gas-phase dissociative ionization e⁻ + Fe(CO)4(NMe3) → Fe(CO)3(NMe3) + CO⁺ + 2 e⁻
functional: r2SCAN-D4//ωB97X-D3(BJ)
remark: not checked against measurements; the double hybrid and the other functionals disagree
0 K thermochemical limit for the reaction: 15.29 eV

the gas-phase dissociative electron attachment e⁻ + Pd(OH)(Me-amd) → Pd(OH) + Me-amd⁻, Me-amd: N,N'-dimethylacetamidinato
functional: ωB97M-V//ωB97X-D3(BJ)
remark: not checked against measurements
0 K thermochemical limit for the reaction: 0.88 eV

the gas-phase dissociative ionization e⁻ + Fe(CO)3(thf) → Fe(CO)2(thf) + CO⁺ + 2 e⁻, thf: tetrahydrofuran
functional: PBE0-D3(BJ)//ωB97X-D3(BJ)
remark: not checked against measurements
0 K thermochemical limit for the reaction: 15.48 eV

gas-phase ion-pair formation e⁻ + Zr(NMe2)3(O2CH) → Zr(NMe2)3⁺ + O2CH⁻ + e⁻
functional: PBE0-D3(BJ)//ωB97X-D3(BJ)
remark: not checked against measurements
0 K thermochemical limit for the reaction: 7.26 eV

gas-phase dissociative ionization e⁻ + Sb(tBu)Cl2 → Sb(tBu)Cl + Cl⁺ + 2 e⁻
functional: PBE0-D3(BJ)//ωB97X-D3(BJ)
remark: not checked against measurements
0 K thermochemical limit for the reaction: 16.47 eV

gas-phase ion-pair formation e⁻ + GeH2(NMe2) → GeH2⁻ + NMe2⁺ (rearranged) + e⁻
functional: B2GP-PLYP-D3(BJ)//ωB97X-D3(BJ)
remark: not checked against measurements
0 K thermochemical limit for the reaction: 6.89 eV

the gas-phase dissociative electron attachment e⁻ + AsMe2(NEtMe) → AsMe2 + NEtMe⁻
functional: CCSD(T)//ωB97X-D3(BJ)
remark: not checked against measurements
0 K thermochemical limit for the reaction: 1.85 eV

gas-phase ion-pair formation e⁻ + Hf(vinyl)(NMe2)3 → Hf(vinyl)(NMe2)2⁺ + NMe2⁻ + e⁻
functional: PBE0-D3(BJ)//ωB97X-D3(BJ)
remark: not checked against measurements
0 K thermochemical limit for the reaction: 9.04 eV